First-principles data

a-InGaZnO4 (low density, 5.53 g/cc), Zn atom (bonded to 5 O; 3.96 Å from the defect) at an O vacancy (charge +2; the missing O was bonded to 1 In, 2 Ga and 1 Zn; nearest metals Ga at 2.1 Å, Ga at 2.2 Å, In at 2.5 Å, Zn at 2.8 Å and Ga at 3.7 Å)
functional: r²SCAN
remark: such values missed their lab check; a learned potential made the glass
⁶⁷Zn NQCC (C_Q): 34.4 MHz
EFG tensor asymmetry: 0.79